Computed values

Task: estimate the DFT-r2SCAN result for a manganese atom occupying an aluminum lattice site in V2AlC [P63/mmc].
Answer: Mn site moment, m(Mn) 3.58 Bohr magnetons, relaxation volume ΔV_rel 1.1 Å^3, shortest manganese-vanadium distance 2.74 angstrom and shortest manganese-aluminum distance 2.83 angstrom

Q: What does optB86b-vdW on r²SCAN geometries give for manganese diffusing by the vacancy mechanism in Ti3SiC2 [P63/mmc] (occupying the Si lattice site, associated with a missing Si atom)?
A: The magnetic moment of the manganese atom in the minimum-energy configuration is 2.74 Bohr magnetons.

Task: estimate the DFT-r2SCAN result for Mn on Al's site in NiAl [Pm-3m] (CsCl type structure, 108-site supercell).
Answer: Mn site moment, m(Mn) 3.78 Bohr magnetons